DFT results

Q: What does PBEsol give for BaMg2 (space group C2/c)?
A: The mean bond length between the Mg site and its 4 nearest neighbours is 3.114 Å.